Ge1 Si10 Sn3 (R3m); PET-MAD-S 1.6 (machine-learned potential); average volume per atom: 23 Å^3/atom
Cl4 Fe1 Pd1 (I-4), spins up-up-down-down; DFT (PBEsol); largest atomic spin magnetic moment: 3.411 Bohr magnetons; relative energy ΔE (FM start = 0): 37.49 meV per Fe atom